Calculated properties

According to Tersoff (force field), SiGe (space group P3m1) (+2% biaxial strain in the (10-10) plane) has a lowest optical phonon frequency at Γ (imaginary shown as negative) of 103.4 1/cm.
According to PET-OMat-S (machine-learned potential), WVSi4 (space group #38) has a lowest optical phonon frequency at Γ (imaginary shown as negative) of 125.0 1/cm.
At the MACE-MPA-0 (machine-learned potential) level, HfHgCO (space group #156) shows a lowest optical phonon frequency at Γ (imaginary shown as negative) of 25.05 1/cm.
According to EAM (force field), Al2Cu4AgNi (space group #160) has a lowest optical phonon frequency at Γ (imaginary shown as negative) of 65.06 1/cm.
According to rVV10, SnO (space group Pmn21) (-1% biaxial strain in the (010) plane) has a lowest optical phonon frequency at Γ (imaginary shown as negative) of 93.26 1/cm.
According to PET-OMat-S (machine-learned potential), PdSi (space group #129) has a lowest optical phonon frequency at Γ (imaginary shown as negative) of 124.1 1/cm.
At the PBEsol level, Ba2YNbO6 (space group Fm-3m) (+1.8% shear strain between [110] and [001]) shows a lowest optical phonon frequency at Γ (imaginary shown as negative) of -105.3 1/cm.
According to MACE-MPA-0 (machine-learned potential), Ni2PdSn (space group F-43m) has a lowest optical phonon frequency at Γ (imaginary shown as negative) of 123.8 1/cm.
At the MACE-MPA-0 (machine-learned potential) level, OsTiAs (space group #157) shows a lowest optical phonon frequency at Γ (imaginary shown as negative) of 61.56 1/cm.
At the PBEsol level, zinc-blende ZnS (space group #216) (shear strain of +2.4% between the [001] and [110] directions) shows a lowest optical phonon frequency at Γ (imaginary shown as negative) of 276.5 1/cm, a direction-averaged optical dielectric constant of 6.101 and a long-wavelength index of refraction (isotropic average) of 2.470. Experimentally, unstrained ZnS (cubic, F-43m) has a refractive index of 2.35 (at 633 nm, bulk). Experimentally, unstrained ZnS (zinc blende, F-43m) has an electronic permittivity of 5.1.
According to PET-MAD-S 1.6 (machine-learned potential), AlGa2In3As6 (space group #156) has a lowest optical phonon frequency at Γ (imaginary shown as negative) of 31.39 1/cm.
At the PBE level, Zn3CdS4 (space group #156) (+2.4% axial strain in the [0001] direction) shows a lowest optical phonon frequency at Γ (imaginary shown as negative) of 44.12 1/cm and a direction-averaged optical dielectric constant of 6.030.
According to PET-OMat-S+D3(BJ) (machine-learned potential), AlBNAs (space group #187) has a lowest optical phonon frequency at Γ (imaginary shown as negative) of -131.4 1/cm.
According to PET-OMAD-S (machine-learned potential), HgCu5 (space group #156) has a lowest optical phonon frequency at Γ (imaginary shown as negative) of 22.49 1/cm.
According to MACE-MPA-0+D3(BJ) (machine-learned potential), γ-GaSe (space group R3m) (+1.5% biaxial strain in the (0001) plane, other dimensions held) has a lowest optical phonon frequency at Γ (imaginary shown as negative) of 57.16 1/cm.
At the PBE level, Al3PAs2 (space group I-4m2) shows a lowest optical phonon frequency at Γ (imaginary shown as negative) of 92.68 1/cm, a direction-averaged optical dielectric constant of 9.037 and a long-wavelength index of refraction (isotropic average) of 3.006.
At the Tersoff (force field) level, GeSi3 (space group #160) (+2% biaxial strain parallel to (0001), zero out-of-plane strain) shows a lowest optical phonon frequency at Γ (imaginary shown as negative) of 141.2 1/cm.
According to PBEsol, GaN (space group #194) (at 10 GPa) has a lowest optical phonon frequency at Γ (imaginary shown as negative) of -333.9 1/cm.
According to PBEsol, PNbS4 (space group I-4) (+1% biaxial strain in the (001) plane) has a lowest optical phonon frequency at Γ (imaginary shown as negative) of 97.59 1/cm.
According to PBEsol, Mg2ZnO3 (space group I4/mmm) (+1.6% biaxial strain in the (001) plane, other dimensions held) has a lowest optical phonon frequency at Γ (imaginary shown as negative) of 152.4 1/cm, a direction-averaged optical dielectric constant of 3.907, a long-wavelength index of refraction (isotropic average) of 1.977 and a birefringence n_∥ − n_⊥ relative to the optic axis of -0.036.
According to PET-OMat-S (machine-learned potential), MgMnO3 (space group I4/mcm) has a lowest optical phonon frequency at Γ (imaginary shown as negative) of -280.3 1/cm.
At the SevenNet-0 (machine-learned potential) level, MoCo3Si8 (space group Cmmm) (remark: doubtful: it relaxed to a cell whose proportions differ from the given one's by over 8%) shows a lowest optical phonon frequency at Γ (imaginary shown as negative) of -43.63 1/cm.
According to PBE, AlNO4 (space group #82) has a lowest optical phonon frequency at Γ (imaginary shown as negative) of 176.4 1/cm, a direction-averaged optical dielectric constant of 2.700, a long-wavelength index of refraction (isotropic average) of 1.643 and a birefringence n_∥ − n_⊥ relative to the optic axis of 0.000.
At the PBEsol level, WTa (space group #65) (under biaxial strain of +2.4% in the (001) plane) shows a lowest optical phonon frequency at Γ (imaginary shown as negative) of 146.3 1/cm.
According to MACE-MPA-0 (machine-learned potential), SnZnAc2 (space group #225) (under biaxial strain of -1% in the (001) plane) has a lowest optical phonon frequency at Γ (imaginary shown as negative) of 70.61 1/cm.
At the PET-OMat-S+D3(BJ) (machine-learned potential) level, Ga5InAs3P3 (space group #156) shows a lowest optical phonon frequency at Γ (imaginary shown as negative) of 34.76 1/cm.
At the PET-OMAD-S (machine-learned potential) level, Zr2Nb4C3 (space group #12) shows a lowest optical phonon frequency at Γ (imaginary shown as negative) of 122.5 1/cm.
At the PBE+D3(BJ) level, Ga2TeSe (space group #160) (under biaxial strain of +2% in the (0001) plane) shows a lowest optical phonon frequency at Γ (imaginary shown as negative) of 49.54 1/cm.
According to PET-MAD-S 1.6 (machine-learned potential), MgCd3Se4 (space group #215) has a lowest optical phonon frequency at Γ (imaginary shown as negative) of 43.02 1/cm.
At the r2SCAN+rVV10 level, Hf2SSe3 (space group #156) (under biaxial strain of +2% in the (0001) plane) shows a lowest optical phonon frequency at Γ (imaginary shown as negative) of 21.04 1/cm.
At the SevenNet-0 (machine-learned potential) level, ThAu2 (space group P6/mmm) (at 1.5 GPa) shows a lowest optical phonon frequency at Γ (imaginary shown as negative) of 42.13 1/cm.
At the r2SCAN level, laurite (RuS2) shows a lowest optical phonon frequency at Γ (imaginary shown as negative) of 176.1 1/cm.